Calculated properties

Task: estimate the r2SCAN+rVV10 result for amorphous boron aluminum silicon oxynitride (B0.46Al0.28Si0.26O0.652N0.652) (remark: a learned potential made the glass).
Answer: electronic dielectric constant 3.08 and static dielectric constant 6.61